Calculated properties

hybrid DFT (HSE06) gives interstitial H in amorphous In-Ga oxide (In:Ga = 3:1) (mean over samples, Fermi level at the conduction band minimum, against ½H2) (remark: a learned potential made the glass; not checked against measurements) a formation energy at the most stable site (charge +1) of -1.34 eV and a formation energy at the most stable site (charge -1, counting only the hydride at -1) of 1.04 eV.

PBE0-D3(BJ) predicts that gaseous Ba(dmap)2 (dmap: 1-dimethylamino-2-propoxo) has a dipole moment of 4.81 D, a HOMO energy of -5.68 eV, a theoretical HOMO-LUMO gap of 4.91 eV, a zero-point energy of 896.6 kJ/mol, a standard entropy at 298 K of 599 J/(mol K) and a harmonic wavenumber of the strongest infrared band of 2969 cm-1.